DFT results

Formula; Symmetry; System; Theory; Remark; Result; experiment
Pt3Fe; P4/mmm; -; LDA; -; "density of states N(E) averaged over approximately EF ± 0.4 eV 1.050 states/eV per atom; largest atomic spin magnetic moment 3.227 μB"; Pt3Fe (Cu3Au type, Pm-3m): ordered moment = 3.3 μB (for Fe, 0 K, saturation moment)
monoclinic TiVSn2S8; C2/m, #12; -; r²SCAN; -; "density of states N(E) averaged over approximately EF ± 0.4 eV 0.317 states/eV per atom; spin polarisation of the electronic states near the Fermi level 63.90 %; largest atomic spin magnetic moment 1.095 μB"; -
hexagonal Laves phase ScFe2; -; non-spin-polarized; PBE; -; density of states N(E) averaged over approximately EF ± 0.4 eV 1.502 states/eV per atom; -
tetragonal RuNbMo2O10; P4mm, #99; -; PBE; -; density of states N(E) averaged over approximately EF ± 0.4 eV 0.299 states/eV per atom; -
trigonal TaReAl10; P312, #149; -; PBE; -; density of states N(E) averaged over approximately EF ± 0.4 eV 0.206 states/eV per atom; -
MnFe2Co2Ni7; Amm2; -3.6% biaxial strain in the (001) plane, other dimensions held; PBEsol; -; "density of states N(E) averaged over approximately EF ± 0.4 eV 0.940 states/eV per atom; spin polarisation of the electronic states near the Fermi level -14.96 %; largest atomic spin magnetic moment 2.752 μB; strain energy Es 51.54 meV atom⁻¹; mean in-plane stress σ∥ (positive = tensile) -23.45 GPa"; -
CuMnSb; I-4m2; +2% biaxial strain in the (001) plane; PBE; -; "density of states N(E) averaged over approximately EF ± 0.4 eV 0.372 states/eV per atom; largest atomic spin magnetic moment 3.962 μB; strain energy Es 3.989 meV atom⁻¹; mean in-plane stress σ∥ (positive = tensile) 1.877 GPa"; unstrained CuMnSb (cubic, F-43m): ordered moment = 3.9 μB (for Mn, 4.2 K)
Ca2Mn2N; P4/mmm; +1% biaxial strain in the (001) plane, other dimensions held; PBEsol; -; density of states N(E) averaged over approximately EF ± 0.4 eV 0.857 states/eV per atom; -
cubic Mn3GaN; Pm-3m, #221; (111)-layered antiferromagnetic order; PBEsol; -; "density of states N(E) averaged over approximately EF ± 0.4 eV 0.790 states/eV per atom; largest atomic spin magnetic moment 1.322 μB; energy difference ΔE with respect to the ferromagnetically initialised state -4.84 meV per Mn atom"; Mn3GaN (cubic, Pm-3m): ordered moment = 2.34 μB (for Mn, 4.2 K)
orthorhombic Zr4SiC; Imma, #74; +1.6% biaxial strain parallel to (001); PBE; -; density of states N(E) averaged over approximately EF ± 0.4 eV 0.636 states/eV per atom; -
trigonal CdMnO2; P3m1, #156; lattice parameters set to CdZnO2 values; LDA; -; "density of states N(E) averaged over approximately EF ± 0.4 eV 0.231 states/eV per atom; spin polarisation of the electronic states near the Fermi level 36.05 %; largest atomic spin magnetic moment 4.451 μB"; -
trigonal Ga3B3N5As; P3m1, #156; -; r2SCAN+D4; doubtful; density of states N(E) averaged over approximately EF ± 0.4 eV 0.105 states/eV per atom; -
orthorhombic MgAuP; Pnma, #62; -; PBE; -; density of states N(E) averaged over approximately EF ± 0.4 eV 0.162 states/eV per atom; -
triclinic Ag2CuHgAs2S6; P1, #1; -; r²SCAN; -; density of states N(E) averaged over approximately EF ± 0.4 eV 0.395 states/eV per atom; -
tetragonal VNbMo2O10; P4mm, #99; +2.4% [001]/[100] shear strain; PBEsol; -; "density of states N(E) averaged over approximately EF ± 0.4 eV 0.264 states/eV per atom; spin polarisation of the electronic states near the Fermi level -4.33 %; largest atomic spin magnetic moment 0.482 μB"; -
trigonal W2Ta2Se3Te5; P3m1, #156; -; r²SCAN; doubtful; density of states N(E) averaged over approximately EF ± 0.4 eV 0.402 states/eV per atom; -